DFT results

Calculations on Sr on the Zr site in Sr2Zr7O16 (R-3, no. 148) (18f (0.0, 0.37, 0.89)) with r2SCAN with HSE06 band edges (remark: further charges may be stable) yield a transition level above valence band (-1/-2) of 1.21 eV and a transition level below conduction band (-1/-2) of 4.46 eV. With r2SCAN with HSE06 band edges, we obtain for substitutional N on the Se site in kesterite Ag2ZnSiSe4 a transition level above valence band (0/-1) of 0.09 eV and a transition level below conduction band (0/-1) of 1.88 eV. With r2SCAN+rVV10 with HSE06 band edges, we obtain for Se on the Zn site in ordered ZnTe0.5Se0.5 (I-42d, no. 122) a transition level above valence band (-1/-2) of 1.51 eV and a transition level below conduction band (-1/-2) of 0.78 eV. With r2SCAN with HSE06 band edges, we obtain for the Sn vacancy in Cu2MgSnS4 (I-42m, no. 121) a transition level above valence band (-1/-2) of 1.35 eV and a transition level below conduction band (-1/-2) of 0.13 eV. Calculations on Ge on the Be site in Ag2BeGeS4 (I-4, no. 82) with DD-RSH-CAM (remark: further charges may be stable) yield a transition level above valence band (+2/0) of 1.72 eV, a transition level below conduction band (+2/0) of 1.42 eV, a transition level above valence band (0/-2) of 3.06 eV and a transition level below conduction band (0/-2) of 0.09 eV. With HSE06, we obtain for substitutional Cl on the S site in SrCa5S6 (C2/m, no. 12) (8j site at (0.24, 0.33, 0.75)) (remark: further charges may be stable) a transition level above valence band (+1/0) of 3.38 eV and a transition level below conduction band (+1/0) of 0.05 eV. With r2SCAN+rVV10 with HSE06 band edges, we obtain for substitutional Li on the Mg site in zinc blende MgSe (remark: further charges may be stable) a transition level above valence band (0/-1) of 1.25 eV and a transition level below conduction band (0/-1) of 2.41 eV. With HSE06, we obtain for substitutional La on the Sr site in orthorhombic perovskite SrSnO3 (Pnma, no. 62) (remark: further charges may be stable) a transition level above valence band (+1/0) of 3.51 eV and a transition level below conduction band (+1/0) of 0.02 eV.